{"formula": "monoclinic La₃GaSi", "sg": "No. 11", "case": "(010) slab, film 4.9 angstroms in thickness", "xc": "PBEsol", "vacuum work function [eV]": 2.83}
{"formula": "Sr₂Pd₂Ga", "case": "(100)-oriented film, thickness ≈ 10 Å, indices referred to the ordered cell, Ca substituted for the outermost Sr", "xc": "PBEsol", "vacuum work function [eV]": 3.19}
{"formula": "monoclinic IrPdSi₂", "sg": "No. 11", "case": "(010) slab, film 10.5 angstroms in thickness", "xc": "HSE06", "vacuum work function [eV]": 4.76}
{"formula": "Ti4Rh5Al", "sg": "P4/mmm", "case": "(101) surface, 5.7 Å film", "xc": "r2SCAN", "vacuum work function [eV]": 4.05}
{"formula": "BaZn2Al5", "sg": "Immm", "case": "(100) surface, 4.2 Å film", "xc": "HSE06", "vacuum work function [eV]": 3.90}
{"formula": "rhombohedral La₂PtAl₆Si₄", "sg": "No. 166", "case": "(101̄1) slab, film 7.2 angstroms in thickness", "xc": "r2SCAN", "vacuum work function [eV]": 3.61}
{"formula": "Sc₃PdO", "case": "(100)-oriented film, thickness ≈ 9 Å, indices referred to the ordered cell, Lu substituted for the outermost Sc", "xc": "PBEsol", "vacuum work function [eV]": 2.74}
{"formula": "monoclinic RhAs₂", "sg": "No. 14", "case": "(001) slab, film 11.2 angstroms in thickness", "xc": "PBEsol", "vacuum work function [eV]": 4.80}